Calculated properties

compound	space group	system	theory	remark	result
gaseous GaFCl	-	name: chlorofluorogallium	ωB97M-V//ωB97X-D3(BJ)	-	energy change of the cation on relaxation from the neutral geometry -1.22 eV; energy of the optimised anion relative to the vertically formed anion -0.58 eV
adsorbate-free W(110) surface	-	ordered monolayer of the phosphonic acid C10H6F17O3P (R-PO(OH)2 → RPO3H* + ½ H2, R = 1H,1H,2H,2H-perfluorodecyl), packing density 3.54 molecules/nm², 1 per supercell	optB88-vdW on rev-vdW-DF2 geometries	not checked against measurements	energy of reaction per attached molecule starting from the unfunctionalised substrate and the gas (negative if downhill) -3.83 eV
NiSi thermal ALD with alternating NiCl₂ and SiH₃CH₃ pulses, NiCl₂ first, on NiSi(111) with mixed Ni–Si termination	-	doses: 10 Pa for 2 s then 100 Pa for 10 s, with 5 s purges	a mean-field microkinetic model on RPBE//rev-vdW-DF2 (worse than guessing on published processes)	this model missed its lab check; growth from the precursor alone may be false; saturation is unsure, as dense layers rebuild the surface; no growth of NiSi; that may be false, as this functional puts deposition too far uphill	net growth per cycle of nickel at a deposition temperature of 100 °C 0.00 atoms/nm²; net growth per cycle of silicon at a deposition temperature of 100 °C 0.00 atoms/nm²
amorphous indium gallium zinc oxide with an atomic ratio of In:Ga:Zn = 2:1:2	-	In atom (bonded to 4 O at 2.02 to 2.12 Å), quenched structure 2, no defects	HSE06 on r2SCAN geometries	such values missed their lab check, which had only other elements; a learned potential made the glass; the sign means little, as η is near 1	C_Q (e²qQ/h) of ¹¹⁵In -217 MHz
hexagonal boron nitride	-	As substituting for B (As(B))	r2SCAN+rVV10 with HSE06 band edges	an unsure finite-size correction; the host's gap may be too narrow	ε(2+/+) − Ev 0.43 eV; Ec − ε(2+/+) 5.08 eV
adsorbate-free Cu(111) surface	-	ordered monolayer of the alkyne C8H6 (R-C≡CH → RCC* + ½ H2, R = phenyl), packing density 3.64 molecules/nm², 1 per supercell	r2SCAN+rVV10 on rev-vdW-DF2 geometries	this kind of calculation missed its lab check; such changes were mostly too negative	WF shift vs. uncoated substrate -1.64 eV
interstitial hydrogen in amorphous indium tin zinc oxide (In:Sn:Zn = 3:1:2)	-	charge -1 (hydroxyl), O–Zn bond length 2.13 Å, O–In 2.22 and 2.34 Å, H to next O 2.69 Å	r²SCAN	a learned potential made the glass; this method's wavenumbers just missed their lab check	ω(O-H), harmonic stretch 3507 1/cm; O-H bond length 0.973 Å; net charge on H by Bader partitioning 0.50 e
InGaZnO₄ (amorphous, quench rate = 3 K/ps)	-	Zn atom (bonded to 4 O at 1.90 to 2.08 Å), quenched structure 4, no defects	r2SCAN with semicore states	such values missed their lab check; a learned potential made the glass	⁶⁷Zn quadrupole coupling constant (C_Q) 36.8 MHz
amorphous SiO2 with 4.1 OH per nm²	-	etch step (*O)2Si(OH)2 + H2O(g) → (*O)Si(OH)3 + *OH (H2O breaking the Si-O back bond, with a neighbouring group of the surface as the proton's relay; once the site has reacted with 1 H2O), at the Si that starts bonded to O at 1.62, O at 1.63, O at 1.63 and O at 1.64 Å, whose 1.64 Å bond breaks, 1.45 nm² cell	transition-state theory on HSE06-D3(BJ)//r2SCAN+rVV10 with a ωB97M-V cluster correction	r2SCAN+rVV10 missed its lab check on barriers; one patch of a glass that a learned potential made; one site of one small amorphous model; the surface is metastable, as it has a lower form	log10 of the reaction rate per free site in s⁻¹ from the gas phase at 1 Torr and 250 °C -13.1; log10 of the reaction rate per free site in s⁻¹ from the gas phase at 1 Torr and 600 °C -6.7; log10(k/s⁻¹) for barrier crossing from the adsorbed state at 25 °C -25.1; log10(k/s⁻¹) for barrier crossing from the adsorbed state at 250 °C -8.6; log10(k/s⁻¹) for barrier crossing from the adsorbed state at 600 °C 0.1
a-Ga-Zn-O (cation ratio Ga:Zn = 2:1)	-	Ga atom (neighbours O at 1.87, 1.93, 1.98 and 2.02 Å; H at 1.79 Å; nearest metal Ga at 2.83 Å; 1.74 Å from the defect) at an O vacancy holding one H (charge 0; as H on metal; the missing O was bonded to 3 Ga; nearest metals Ga at 1.7 Å, Ga at 1.7 Å, Ga at 2.0 Å, Ga at 3.3 Å and Zn at 3.4 Å)	r²SCAN	a learned potential made the glass; this form is never the stable one in HSE06	local s spin magnetization inside the PAW sphere 0.005 electrons; l = 1 projected spin population in the atom's PAW augmentation sphere 0.011 electrons; d contribution to the atomic spin moment inside the PAW sphere 0.010 electrons
Y-doped InGaZnO₄ (R3m, 25% of In sites substituted, 3.1×10²¹ cm⁻³)	-	periodically doped crystal, Ga and Zn segregated by layer, neutral dopants, cell held at the pristine r2SCAN size and shape, no spin-orbit interaction	LAK on r2SCAN geometries	not checked against measurements	impurity potential seen by electrons 2.69 eV from EC at a crystal momentum transfer of 1.12 Å⁻¹ (rms matrix element × V_cell) 14 eV Å³
bare Ru(0001)	-	reaction [C6H13S]* + Ru(EtCp)2 → EtCp* + [C6H13S]Ru(EtCp) (Ru(EtCp)2 = bis(ethylcyclopentadienyl)ruthenium) at a full inhibitor layer of hexanethiol (bound by HexSH → C6H13S* + ½ H2; 5.7 per nm²), 1.57 nm² cell	optB88-vdW//r2SCAN+rVV10	not checked against measurements; an inhibitor lifts off the surface, over an unknown barrier; from a constrained structure, not a true saddle	TS energy relative to separated reactants 6.66 eV; activation energy from the adsorbed state 7.24 eV
LaRu₂As₂	I4/mmm, tetragonal	relaxed using the r2SCAN functional	r2SCAN + SOC + Boltzmann transport with a constant relaxation time	the same calculation in r2SCAN missed its lab check on Hall coefficients for a constant mean free path; so anisotropic that a polycrystal's value can lie far from the mean	low-field ordinary Hall constant at 295 K for a field applied along the a direction (positive if hole-like) 2.35 ×10⁻¹⁰ m³/C; RH (ordinary, B → 0, B ∥ c, T = 295 K, negative if electron-like) -4.90 ×10⁻¹⁰ m³/C; low-field ordinary Hall constant at 295 K, averaged over field directions (positive if hole-like) -0.069 ×10⁻¹⁰ m³/C
amorphous indium gallium zinc oxide with an atomic ratio of In:Ga:Zn = 1:1:4	-	O atom (neighbours Zn at 1.99 Å (which has 4 O), Zn at 2.16 Å (5 O), In at 2.21 Å (5 O), In at 2.22 Å (6 O); 2.57 Å from the defect) with the most spin in its sphere at interstitial H (charge 0; as H on metal; nearest metals Zn at 1.7 Å, Zn at 1.7 Å, Zn at 3.3 Å, Ga at 3.4 Å and In at 3.5 Å)	r²SCAN	a learned potential made the glass; the structure isn't a minimum in HSE06; this form is never the stable one in HSE06	local s spin magnetization inside the PAW sphere 0.003 electrons; l = 1 projected spin population in the atom's PAW augmentation sphere 0.159 electrons
gas-phase reaction AsMe2(NCO) → AsMe2 + NCO	-	-	a collision-limit estimate on PBE0-D3(BJ)	not checked against measurements	upper limit of log10 k∞ (k∞ in s⁻¹) at 200 °C -18.9; upper limit of log10 k∞ (k∞ in s⁻¹) at 300 °C -12.4; upper limit of log10 k∞ (k∞ in s⁻¹) at 400 °C -7.8
clean (111) facet of bixbyite-structured In₂O₃	-	Cl atom (bonded to 2 In of the surface) of reacted SiMe3Cl (split into C3H9Si (on O) and Cl (on In)), surface coverage 0.56 nm⁻²	r2SCAN+rVV10	other products may be lower	shortest Cl–In bond length to the surface 2.67 Å; longest Cl–In bond length to the surface 2.70 Å; perpendicular height above the outermost heavy atom of the adsorbate-free substrate 0.9 Å
gaseous AsBr2	-	name: arsenic dibromide	ωB97M-V without VV10//ωB97X-D3(BJ)	-	dipole moment 1.38 D
bare Mo(110)	-	reaction Mo(PhEt)2 → C16H19Mo* + H* (by C-H scission; Mo(PhEt)2 = bis(ethylbenzene)molybdenum) at a full inhibitor layer of bis(dimethylamino)dimethylsilane (bound by SiMe2(NMe2)2 → SiC6H17N2* + ½ H2; 2.0 per nm²), less one molecule per cell,, 1.54 nm² cell	rev-vdW-DF2//r2SCAN+rVV10	not checked against measurements; a spectator ligand has slipped on or left its metal; a structure isn't fully relaxed	TS energy relative to separated reactants -1.68 eV; inhibitor-induced shift in transition-state energy (inhibited minus uninhibited surface, each at its best site) 1.41 eV; reaction energy with the products still adsorbed, referenced to the separated reactants -2.11 eV
gaseous MnI2	-	-	PBE0-D3(BJ)	-	dipole moment 0.01 D; HOMO level -7.57 eV; computed E_LUMO − E_HOMO 4.65 eV; vibrational zero-point energy 3.5 kJ/mol; S⦵(298 K) 326 J/(mol K); harmonic frequency of the strongest IR band 338 1/cm
ZnO in the flat-layer P6_3/mmc-type hexagonal structure (planarity imposed), 50% of cation sites occupied by Mg	-	epitaxially strained to the (0001) plane of the wurtzite phase at -1% biaxial strain, single Zn₂₄Mg₂₄O₄₈ SQS	PBEsol	not checked against measurements	lattice constant a 3.222 Å; unit-cell dimension along the c axis 4.709 Å
one O atom on unsupported pristine single-layer graphene	-	-	transition-state theory on r2SCAN+rVV10	not checked against measurements; bonds of the sheet break open; the atom probably desorbs more easily than it passes; rough, by a factor of ten or more; no tunnelling	decadic logarithm of the rate coefficient in s⁻¹ for surmounting the through-sheet barrier from the landing site at 25 °C -76.4; log10 of the prefactor for crossing the barrier through the sheet in s⁻¹ (from where it lands, 25 °C) 12.4; decadic logarithm of the rate coefficient in s⁻¹ for surmounting the through-sheet barrier from the landing site at 400 °C -26.6; log10 of the prefactor for crossing the barrier through the sheet in s⁻¹ (from where it lands, 400 °C) 12.7
β-Ga2O3	C2/m	Fe on Ga's site, octahedral Ga site, neutral, 5 unpaired electrons, 1e20 defects/cm³	PBEsol (partly with r2SCAN force constants) + T-matrix and Boltzmann transport	the same calculation in r2SCAN missed its lab check; leaves out scattering by the defect's spin or reorientation; the change in the bonds probably reaches beyond the atoms calculated; the longest shear waves are probably too slow	mean rate of pure mass-difference scattering of phonons by defects at 1 THz 0.0036 ns⁻¹
lutetium and tantalum co-doped HfO₂, monoclinic P21/c polymorph, 3.12% and 3.12% of cation sites respectively	-	cell and ions relaxed to zero stress, single Hf₃₀LuTaO₆₄ SQS cell	r²SCAN	not checked against measurements	tr(ε∞)/3 4.57
isolated Co adatom on Co(0001) biaxially compressed by 1.5%	-	-	RPBE	the same calculation in r2SCAN+rVV10 missed its lab check on metal adatoms	Eb of the adatom relative to the free atom (negative = bound) -3.326 eV
vapor-phase conversion of Ni(CO)₃ into NiH(OH)(CO)₃ via H₂O oxidative addition	-	-	ωB97X-D3(BJ)	-	entropy change of the reaction at 298 K and 1 bar -124.8 J/(mol K); reaction zero-point energy change ΔE_ZPE -0.9 kJ/mol
free-standing (010) slab of monoclinic (P21/c) ZrO₂ with 6 cation layers	-	relaxed in-plane lattice parameters, as-cut surface areas, clean surfaces	r2SCAN+rVV10	not checked against measurements	mean QTAIM charge of the cations in cation plane 1 from the surface (top and bottom averaged) 2.62 e; mean QTAIM charge of the cations in cation plane 2 from the surface (top and bottom averaged) 2.66 e; mean QTAIM charge of the cations in cation plane 3 from the surface (top and bottom averaged) 2.67 e
Cu–Ge pair (neutral atoms, isolated)	-	lowest unrestricted SCF solution located	scalar-relativistic r2SCAN	-	S² expectation value at an internuclear distance of 2 Å 0.76
gaseous SiMe2(nBu)	-	name: butyldimethylsilicon	ωB97M-V//ωB97X-D3(BJ)	-	energy change of the cation on relaxation from the neutral geometry -1.31 eV; energy of the optimised anion relative to the vertically formed anion -0.62 eV
molybdenum mononitride	Pnma, orthorhombic	vacancy-mediated Co diffusion, replacing molybdenum, paired with a molybdenum vacancy, axes b < c < a, rich limits from the pure elements or spontaneous vacancy formation, competing compounds not considered	RPBE on r2SCAN geometries	the same calculation in r2SCAN missed its lab check; the perfect host can distort, which makes this less sure; diffusion in real samples may be far faster	diffusion activation energy at the equilibrium vacancy concentration under Mo-rich conditions 2.64 eV; diffusion activation energy at the equilibrium vacancy concentration under N-rich conditions 2.20 eV
monoclinic hafnia	-	Pd substituting for Hf (Pd(Hf)), total spin moment of 1 μB in the -3 charge state and 0 μB in the -4 charge state	r²SCAN	it has rearranged away from the named sites; a lower electronic state was found; such energies were too low in their lab check	E_abs for electron photoemission to the conduction band from q = -4 (vertical) 2.50 eV
clean Si(001)-2×1, strained by +1.5% in its plane	-	reaction Ge (adatom) + Si (top layer) → Ge (top layer) + Si (adatom) (incorporation of an adatom), 2.44 nm² cell	r2SCAN+rVV10	not checked against measurements	incorporation energy E_inc, negative for favourable incorporation 0.02 eV
an isolated pair of neutral Sc and Sb atoms	-	lowest electronic state found, relative to the separate atoms	scalar-relativistic MP2	not checked against measurements	interatomic potential at 2 Å 0.887 eV; interatomic potential at 2.2 Å -1.299 eV; interatomic potential at 2.4 Å -2.003 eV